DFT results

We ran r2SCAN+rVV10 on perovskite-phase SrTiO3 with 1 titanium substituted for strontium and 1 strontium vacancy for every 4 formula units (energetically preferred among sampled configurations, mechanically free) (remark: not checked against measurements) and found that its energy relative to 0.5 perovskite SrTiO3 + 0.75 rutile TiO2 is 467.8 meV per formula unit.